[ωB97X-D3(BJ)] the transition state of the gas-phase protolysis Ti(NH2)CpCl2 + NH3 → Ti(NH2)2CpCl + HCl, singlet path, step 2 of 2: interatomic distance R(Ti-Cl) for the bond cleaved during the reaction = 4.03 angstrom, Ti–Cl Mayer BO (bond cleaved in the reaction) = 0.04, interatomic distance R(H-N) for the bond cleaved during the reaction = 2.43 angstrom, H–N Mayer BO (bond cleaved in the reaction) = 0.00, Ti-N bond distance (bond that forms during the reaction) = 1.89 angstrom, Mayer bond order of the Ti–N bond formed in the reaction = 1.17
[ωB97X-D3(BJ)] the transition state of the gas-phase ligand exchange Ti(C2H5)Cl3 + Zn(C2H5)2 → Ti(C2H5)2Cl2 + Zn(C2H5)Cl, singlet path: length of the breaking Ti–Cl bond = 2.35 angstrom, Mayer bond index of the breaking Ti···Cl bond = 0.78, length of the breaking Zn–C bond = 2.05 angstrom, Mayer bond index of the breaking Zn···C bond = 0.62, r(Ti–C) for the bond being formed = 2.46 angstrom, Mayer bond order of the developing titanium–carbon bond = 0.49
[ωB97X-D3(BJ)] the reactant complex of the gas-phase ligand exchange Ti(CH3)2CpCl + Al(CH3)3 → Ti(CH3)3Cp + Al(CH3)2Cl, singlet: interatomic distance R(Ti-Cl) for the bond cleaved during the reaction = 2.29 angstrom, Ti–Cl Mayer BO (bond cleaved in the reaction) = 0.83, interatomic distance R(Al-C) for the bond cleaved during the reaction = 1.98 angstrom, Al–C Mayer BO (bond cleaved in the reaction) = 1.01, Ti-C bond distance (bond that forms during the reaction) = 3.97 angstrom, Mayer bond order of the Ti–C bond formed in the reaction = 0.03
[ωB97X-D3(BJ)] gas-phase ligand-exchange reaction Ti(CH3CH(CH3)O)4 + SiH2Cl2 → Ti(CH3CH(CH3)O)3Cl + SiH2ClOCH(CH3)2: length of the new titanium–chlorine bond in the first reaction product = 2.25 angstrom, BO_Mayer(Ti–Cl) of the new bond in product 1 = 1.00, q_Hirshfeld(Ti) in product 1 = 0.55 e, r(Si–O) for the bond formed in the second product = 1.63 angstrom, Mayer bond order between the newly bonded Si and O atoms in the second product = 1.21, Hirshfeld atomic charge of Si in the second reaction product = 0.40 e